Task: estimate the DFT-r2SCAN result for tetragonal GaAgAu2 (P4/mmm).
Answer: absorptive part ε_2 of the interband dielectric function averaged from 800 to 2500 nm 31

Task: estimate the r2SCAN+rVV10 shifted to the HSE06 gap result for triclinic C24H34N2O12 (P-1).
Answer: index of refraction at 589 nm along a principal axis tilted 46° from a 1.59, index of refraction at 589 nm along a principal axis tilted 52° from a 1.69 and index of refraction at 25° to the b-axis for a wavelength of 589 nm 1.81

Q: What does DFT-r2SCAN give for tetragonal PdRh2Sb (P4/mmm)?
A: The d_NN(Rh–Pd) is 2.77 Å and the d_NN(Rh–Sb) is 2.77 Å.

Q: What does DFT-r2SCAN give for monoclinic Ag2PtRhBa8 (P2/m)?
A: The total DOS at the Fermi energy calculated with SOC is 0.48 per eV per atom.